Computed values

a-SiO2 (4.1 OH/nm²), tricarbonyl(cycloheptatriene)molybdenum adsorbed on a full inhibitor layer of (dimethylamino)trimethylsilane (bound by SiMe3(NMe2) + H* → SiC3H9* + C2H7N; 2.8 per nm²), less one molecule per cell,, 1.45 nm² surface unit cell; HSE06-D3(BJ)//r2SCAN+rVV10 (remark: not checked against measurements; one patch of a glass that a learned potential made; the slab has a lower form); molecular adsorption energy (negative if bound): -0.83 eV
the gas-phase reaction Al(CH3CH(CH2)CH3)2(iPr-amd) → Al(CH3CH(CH2)CH3)(iPr-amd) + CH3CH(CH2)CH3, iPr-amd: N,N'-diisopropylacetamidinate; ωB97M-V//PBE0-D3(BJ) (remark: not checked against measurements); ΔH_298K of reaction: 360.2 kJ/mol